{"formula": "gaseous Ru(MeCp)(dmpd)", "case": "name: (2,4-dimethylpentadienyl)(methylcyclopentadienyl)ruthenium", "xc": "ωB97M-V without VV10//ωB97X-D3(BJ)", "remark": "not checked against measurements", "static isotropic electronic polarizability α_iso [Å³]": 26.1}
{"formula": "gaseous BMe(OiPr)", "case": "name: isopropoxo(methyl)boron", "xc": "ωB97M-V without VV10//ωB97X-D3(BJ)", "remark": "not checked against measurements", "static isotropic electronic polarizability α_iso [Å³]": 11.5}